First-principles data

Within r2SCAN+U+rVV10, V3(P2O7)2 (P-1) is found to have a largest spin moment within a sphere of 2.27 μB.
Within r2SCAN meta-GGA, Mg2Co5CuB2 (Pbam, no. 55) is found to have a largest spin moment within a sphere of 1.15 μB, a mean spin splitting in the top 1 eV of filled states of 0.021 eV, a mean spin splitting in the bottom 1 eV of empty states of 0.035 eV and a largest spin polarisation of a current of 25 %.
Within r2SCAN meta-GGA, La2YCo2 (C2/c) is found to have a largest spin moment within a sphere of 0.85 μB, a mean spin splitting in the top 1 eV of filled states of 0.066 eV, a mean spin splitting in the bottom 1 eV of empty states of 0.069 eV and a best other order less best altermagnet of -2.9 meV per magnetic atom.
Within r2SCAN+U, Sr2YCu2CrO8 (P4/mmm, no. 123) is found to have a largest spin moment within a sphere of 0.90 μB.
Tl2PbNiO6 (C2, no. 5) was studied in r2SCAN+U, where its largest spin moment within a sphere equals 1.67 μB.
BaAlF6 (Fm-3m, no. 225) was studied in r2SCAN meta-GGA, where its largest spin moment within a sphere equals 0.16 μB.
Mn8O13F3 (Pm, no. 6) was studied in r2SCAN+U, where its largest spin moment within a sphere equals 3.30 μB.
Within r2SCAN meta-GGA, KFe2As2 (I4/mmm) is found to have a largest spin moment within a sphere of 2.94 μB.
VCuAu2 (P4/mmm, no. 123) was studied in r2SCAN meta-GGA, where its largest spin moment within a sphere equals 2.01 μB.
K2PaIrO6 (Fm-3m, no. 225) was studied in r2SCAN meta-GGA, where its largest spin moment within a sphere equals 0.75 μB.
EuAu2Si2 (I4/mmm) was studied in r2SCAN meta-GGA, where its largest spin moment within a sphere equals 6.76 μB.
Rb2BaOs2O7 (I4/mmm) was studied in r2SCAN meta-GGA, where its largest spin moment within a sphere equals 1.00 μB.